Simulation summary

O/Ru(0001) at θ = 1/4 ML, hcp hollow sites, (2×2), band of the antisymmetric deformation of CH3 bonded to C (2 modes per cell) at the reacting site after the step Pt(MeCp)Me3 → Pt(MeCp)Me2* + Me*, 1.0 nm² cell / r2SCAN+rVV10 (remark: not checked against measurements; the product may have lower forms) / IR band intensity per simulation cell (electric field along the surface normal) 11 km/mol
Si(100)-(2×1), with one H on each dimer atom, band of the C-C stretch of CH bonded to two C and Ru (mixed with the bend of CH bonded to two C and Ru; the 3rd highest in wavenumber of 3 such; 2 modes per cell) at the reacting site after the step Si-H* + Ru(EtCp)(dmpd) → Si-Ru(EtCp)* + Hdmpd (dmpd = 2,4-dimethylpentadienyl), 1.2 nm² cell / rev-vdW-DF2 (remark: not checked against measurements; the product may have lower forms) / IR band intensity per simulation cell (electric field along the surface normal) 1.0 km/mol